First-principles data

1. bixbyite In2O3 (space group Ia-3), magnesium–zirconium defect pair (Mg_In–Zr_In): HSE06 pair binding energy ((Mg_In–Zr_In)• from Mg_In× + Zr_In•, positive if bound) 0.13 eV, pair binding energy ((Mg_In–Zr_In)× from Mg_In′ + Zr_In•, positive if bound) 0.48 eV